LAK on r2SCAN geometries gives an O atom (bonded to 1 In, 1 Ga and 2 Zn at 1.92 to 2.20 Å) in amorphous indium gallium zinc oxide with an atomic ratio of In:Ga:Zn = 1:1:2 (undefected host, quenched structure no. 2) (remark: such values missed their lab check; a learned potential made the glass) a C_Q (e²qQ/h) of ¹⁷O of 1.96 MHz.

DFT-r2SCAN predicts that an O atom (bonded to 2 In, 1 Ga and 1 Zn; 3.38 Å from the defect) at interstitial H (charge -1; as H on metal; nearest metals Zn at 1.8 Å, In at 2.0 Å, In at 2.1 Å, Zn at 3.2 Å and In at 3.3 Å) in amorphous indium gallium zinc oxide with an atomic ratio of In:Ga:Zn = 10:1:1 (remark: such values missed their lab check; a learned potential made the glass; usually not the lowest form at this charge) has a C_Q (e²qQ/h) of ¹⁷O of 2.81 MHz and an EFG asymmetry parameter η of 0.42.